We ran r²SCAN (our DFT code) on the Co Σ19(331) GB with B_Co at the loose site and found that its GB resistance-area product (RA) is 0.78 fΩ m².
We ran HSE06 (VASP, on a learned potential's structure) on P hopping along Si³⁺-O-Ge(for Si⁴⁺) at a rough Si(001)/SiO2 interface (across 28: Si-O-Si 163°) and found that its ΔE_f referenced to the same atom in the Si crystal is 3.85 eV and its reaction energy of the hop is -0.848 eV.